DFT results

rev-vdW-DF2//r2SCAN+rVV10 gives the etch step (*Ge)3Ge(NH2) + HCl(g) → (*Ge)2GeCl(NH2) + *GeH (HCl breaking the Ge-Ge back bond) on Ge(111), with one H on each top Ge atom (1.25 nm² cell) (remark: not checked against measurements; a proton is already shared or passed in the adsorbed state) an adsorption energy before reaction (negative if bound) of -0.67 eV. rev-vdW-DF2//r2SCAN+rVV10 gives the reaction H2S(g) → SH* + H* (dissociative adsorption; SH goes to the Ga atom and H to the P atom) at the two atoms of one dimer (bare Ga and bare P) on clean GaP(001)-2×4 with mixed dimers (2.36 nm² cell) (remark: not checked against measurements) a reactant adsorption energy (negative if bound) of -0.50 eV and a ΔE from reactants at infinite separation to product of -1.13 eV. RPBE//r2SCAN+rVV10 gives the reaction NH3 → NH2* + H* (dissociative adsorption) on bare InP(110) (1.47 nm² cell) (remark: not checked against measurements) an adsorption energy before reaction (negative if bound) of -0.72 eV, an overall reaction energy, from the separated reactants to the product of 0.98 eV and an energy change from the separated reactants to the product, at the best site located of 0.28 eV. r2SCAN+rVV10 predicts that the etch step (*Si)2(*SiH)SiH + HCl(g) → (*Si)2SiHCl + *SiH2 (HCl breaking the Si-Si dimer bond; doped with P; P in place of a subsurface Si, two bonds from the site) on Si(100)-(2×1), with one H on each dimer atom (1.18 nm² cell) (remark: not checked against measurements; a state is metallic, and so sensitive to the k-mesh) has a reactant adsorption energy (negative if bound) of -0.19 eV.